{"formula": "rhombohedral Ge4S7Se", "sg": "R3m, #160", "xc": "PET-OMAD-S (machine-learned potential)", "K0 [GPa]": 56}